Simulation summary

| Crystal | Space group | Case | Theory | Remark | Result |
|---|---|---|---|---|---|
| Ca₂Cu | No. 62 | (010)-oriented surface, d_slab = 4.1 Å | PBEsol | - | electronic DOS in a window of about ±0.2 eV centered on the Fermi energy 0.777 states/eV per atom |
| CsCl-type AlPd | - | neutral palladium vacancy (V_Pd), Al-rich limit, 32-atom supercell | SevenNet-0 (machine-learned potential) | - | formation energy -0.38 eV |
| Pt2SSe3 | P-3m1 | neutral S interstitial, 36-atom cell | PBE+D3(BJ) | - | electronic DOS in a window of about ±0.4 eV centered on the Fermi energy 0.238 states/eV per atom |
| zinc chromite | No. 141 | zinc-site indium (In_Zn), site fraction 1/4 | PBE | doubtful | net magnetic moment of the simulation cell (spin only) 0.001 μB; maximum local spin moment 3.028 μB |